First-principles data

DFT-PBEsol gives the (100) surface of CoPdNiSi6 in Imm2 (3.8 Å film) a surface formation energy of 1.47 J m⁻². DFT-PBE predicts that a (110)-oriented cubic CdF2 surface (thickness t = 9.7 Å) has a surface formation energy of 0.51 J m⁻².